DFT results

Q: What does r2SCAN on r2SCAN+rVV10 geometries give for an I atom (bonded to Ti of the surface) of reacted SiH2I2 (split into H2ISi (on O) and I (on Ti)) on OH-terminated anatase TiO2(001) (4.7 terminal OH nm⁻²) (0.78 nm⁻² coverage) (remark: the real surface's full reconstruction is left out; other products may be lower)?
A: The initial-state Bader charge of I (no core hole) is -0.50 e, the Bader charge on I in the core-hole state, including the charge of the hole is 0.12 e and the change in adsorbate Bader electron population from the ground state to the core-hole state (overestimates electron transfer) is 0.33.